| compound | space group | system | theory | remark | result |
|---|---|---|---|---|---|
| TaV₂C (tantalum vanadium carbide) | Cmcm | - | MS-B86bl | - | average DOS within approximately ±0.2 eV of the Fermi level 0.404 states/eV per atom |
| Mn-Ir-Co-Sn compound MnIrCoSn | F-43m | ε_[110] = +2%, uniaxial | MVS | - | average DOS within approximately ±0.2 eV of the Fermi level 0.316 states/eV per atom; ⟨v_F⟩ 6.024 10⁵ m/s; spin polarization near the Fermi level 31.57 %; maximum site-projected spin moment 3.641 μB |
| Fe3Co2 | P-3m1 | -4.5% biaxial strain in the (0001) plane, other dimensions held | DFT-PBEsol | - | average DOS within approximately ±0.2 eV of the Fermi level 0.826 states/eV per atom; spin polarization near the Fermi level -24.53 %; maximum site-projected spin moment 2.620 μB; strain energy 76.45 meV atom⁻¹; direction-averaged in-plane stress σ_ip (positive for tension) -24.19 GPa |
| NbMoNi2Co4 | Cmmm | - | DFT-r2SCAN | - | average DOS within approximately ±0.2 eV of the Fermi level 0.668 states/eV per atom; spin polarization near the Fermi level -41.28 %; maximum site-projected spin moment 0.379 μB |
| Pu-Rh compound PuRh₃ | Pm-3m | - | r2SCAN-L | doubtful | average DOS within approximately ±0.2 eV of the Fermi level 2.847 states/eV per atom |
| Y-Pt-Pd-Ga compound Y₂Pt₃PdGa₂ | P3m1 | - | DFT-PBEsol | - | average DOS within approximately ±0.2 eV of the Fermi level 0.499 states/eV per atom |
| Pt₂ZnSi₂ (platinum zinc silicide) | C2/m | - | vdW-DF2 | - | average DOS within approximately ±0.2 eV of the Fermi level 0.350 states/eV per atom; polycrystalline shear modulus in the Voigt-Reuss-Hill approximation 39.86 GPa; Young's modulus (Voigt–Reuss–Hill average) 105.6 GPa; Poisson's ratio (Hill) 0.324; polycrystalline longitudinal elastic wave velocity v_l 4.030 km/s; S-wave velocity of the polycrystalline material 2.055 km/s |
| VCu3 | Fm-3m | - | N12 | - | average DOS within approximately ±0.2 eV of the Fermi level 0.572 states/eV per atom; ⟨v_F⟩ 2.624 10⁵ m/s; polycrystalline shear modulus in the Voigt-Reuss-Hill approximation 58.96 GPa; Young's modulus (Voigt–Reuss–Hill average) 157.1 GPa; Poisson's ratio (Hill) 0.332; polycrystalline longitudinal elastic wave velocity v_l 5.294 km/s |
| Sr₂FeCuP₂ (strontium iron copper phosphide) | P-6m2 | - | MS0 | not the ground state; doubtful: the cell isn't fully relaxed | average DOS within approximately ±0.2 eV of the Fermi level 0.421 states/eV per atom; spin polarization near the Fermi level -29.81 %; maximum site-projected spin moment 2.837 μB |
| Ir-Cu-Al compound IrCu₃Al₃ | R3m | - | SOGGA | - | average DOS within approximately ±0.2 eV of the Fermi level 0.380 states/eV per atom |
| AlGa₂InP₂N₂ | P2 | ε_[010] = +1%, uniaxial | AM05 | - | average DOS within approximately ±0.2 eV of the Fermi level 0.077 states/eV per atom |
| Hf-Pd-Zn compound Hf₂PdZn | Fm-3m | - | DFT (LDA) | - | average DOS within approximately ±0.2 eV of the Fermi level 1.244 states/eV per atom; ⟨v_F⟩ 3.094 10⁵ m/s |
| MoTaS₂Se₂ | - | atomically thin sheet, +2% uniaxial strain along the shortest lattice vector | DFT-HSE06 | - | average DOS within approximately ±0.2 eV of the Fermi level 0.242 states/eV per atom; strain energy 3.797 meV atom⁻¹; uniaxial stress (tension positive) 2.212 N/m |
| Nb₂MoSe₆ (niobium molybdenum selenide) | C2/m | - | OFR2 | doubtful | average DOS within approximately ±0.2 eV of the Fermi level 0.316 states/eV per atom |
| Sr-Pd-Cu compound SrPdCu₄ | P-6m2 | -0.75% biaxial strain parallel to (0001) | DFT-r2SCAN | doubtful: the k-mesh, or the interpolation on it, may be too coarse | average DOS within approximately ±0.2 eV of the Fermi level 0.277 states/eV per atom |
| V-Zn-Ga compound VZnGa | P6₃/mmc | at p = 1.5 GPa | DFT-HSE06 | - | average DOS within approximately ±0.2 eV of the Fermi level 0.418 states/eV per atom; spin polarization near the Fermi level -32.22 %; maximum site-projected spin moment 2.302 μB |
| Hf₅C₄O | R-3m | - | OFR2 | - | average DOS within approximately ±0.2 eV of the Fermi level 0.273 states/eV per atom |
| W-Mo-Ru compound W₃Mo₂Ru₃ | Pm | at p = 20 GPa | rSCAN | - | average DOS within approximately ±0.2 eV of the Fermi level 0.916 states/eV per atom |
| Cu-Fe-Bi compound CuFeBi | P4/nmm | +1.6% axial strain along [001] at fixed cross-section | DFT-r2SCAN | - | average DOS within approximately ±0.2 eV of the Fermi level 0.414 states/eV per atom; spin polarization near the Fermi level -24.33 %; maximum site-projected spin moment 2.975 μB; local orbital moment on the most magnetic species 0.099 μB; strain energy 1.028 meV atom⁻¹; σ_uniaxial (tensile > 0) 0.951 GPa |
| Au₂AgSb (gold silver antimonide) | P4/mmm | lattice fixed to that of Pd₂AgSb | MS0 | - | average DOS within approximately ±0.2 eV of the Fermi level 0.286 states/eV per atom; ⟨v_F⟩ 10.38 10⁵ m/s |
| Gd-Pd-In compound GdPd₂In₃ | P6/mmm | - | rVV10+U | - | average DOS within approximately ±0.2 eV of the Fermi level 0.432 states/eV per atom; spin polarization near the Fermi level -5.32 %; maximum site-projected spin moment 6.936 μB |
| CuNiPdY₃Si₃ | P-6 | -1.2% biaxial strain parallel to (0001) | r2SCAN+rVV10 | - | average DOS within approximately ±0.2 eV of the Fermi level 0.297 states/eV per atom; strain energy 2.359 meV atom⁻¹; direction-averaged in-plane stress σ_ip (positive for tension) -1.908 GPa |
| BaSrHgGe (barium strontium mercury germanide) | F-43m | - | DFT (LDA) | - | average DOS within approximately ±0.2 eV of the Fermi level 0.124 states/eV per atom |
| Mo-Fe compound MoFe₅ | P-62m | - | DFT (LDA) | - | average DOS within approximately ±0.2 eV of the Fermi level 1.175 states/eV per atom; maximum site-projected spin moment 0.000 μB |
| W₅Al₂C₃ (tungsten aluminum carbide) | R-3m | - | DFT-r2SCAN | - | average DOS within approximately ±0.2 eV of the Fermi level 0.640 states/eV per atom |
| Y-Zn-In compound Y₄Zn₃In | R-3m | - | DFT-r2SCAN | - | average DOS within approximately ±0.2 eV of the Fermi level 0.771 states/eV per atom |
| Ir-Ag-Cu-Al compound IrAg₂CuAl₄ | P3m1 | +1% biaxial strain parallel to (0001) | DFT-PBEsol | - | average DOS within approximately ±0.2 eV of the Fermi level 0.233 states/eV per atom; strain energy 2.191 meV atom⁻¹; direction-averaged in-plane stress σ_ip (positive for tension) 2.528 GPa |
| Zr-Ag-Sn compound Zr₆AgSn | Pm-3 | - | DFT (LDA) | - | average DOS within approximately ±0.2 eV of the Fermi level 0.717 states/eV per atom |
| ζ-Ta4C3 | R-3m | - | rVV10 | - | average DOS within approximately ±0.2 eV of the Fermi level 0.233 states/eV per atom |
| CaLaGaGe (calcium lanthanum gallium germanide) | Amm2 | - | DFT-r2SCAN | - | average DOS within approximately ±0.2 eV of the Fermi level 0.401 states/eV per atom; ⟨v_F⟩ 3.442 10⁵ m/s; polycrystalline shear modulus in the Voigt-Reuss-Hill approximation 35.97 GPa; Young's modulus (Voigt–Reuss–Hill average) 88.62 GPa; Poisson's ratio (Hill) 0.232; polycrystalline longitudinal elastic wave velocity v_l 4.523 km/s |
| L21-AlNi₂Ti | - | (001) plane strained biaxially by +1.6%, remaining dimensions unchanged | DFT-r2SCAN | - | average DOS within approximately ±0.2 eV of the Fermi level 0.830 states/eV per atom; ⟨v_F⟩ 3.119 10⁵ m/s; strain energy 7.057 meV atom⁻¹; direction-averaged in-plane stress σ_ip (positive for tension) 5.828 GPa |
| Mn-Mo compound MnMo₇ | P4/mmm | - | TASK | doubtful | average DOS within approximately ±0.2 eV of the Fermi level 0.550 states/eV per atom; spin polarization near the Fermi level 4.03 %; maximum site-projected spin moment 3.676 μB |